Computed values

monoclinic CaAsO$_{2}$Cl (P2$_{1}$/m, no. 11) | DFT (r2SCAN) | hole effective mass along a direction 2° from [101] 1.2 m_e | b-axis hole effective mass 1.5 m_e | hole effective mass along a direction 7° from [10$\bar{1}$] 4.8 m_e
BaCuHg2F8 (P-1) | DFT (r2SCAN) | hole effective mass along a direction 2° from [01$\bar{1}$] 16 m_e | effective hole mass along a direction tilted 4° from the normal to the b–c plane 34 m_e
monoclinic C$_{5}$H$_{9}$BCl$_{3}$CuNO$_{3}$ (Cc, no. 9) | r2SCAN+rVV10 | b-axis hole effective mass 1.2 m_e | m*$_{h}$,a 48 m_e
triclinic C$_{14}$H$_{10}$ClN$_{3}$O$_{3}$S (P$\bar{1}$, no. 2) | r2SCAN+rVV10 | effective hole mass along a direction tilted 7° from the normal to the b–c plane 38 m_e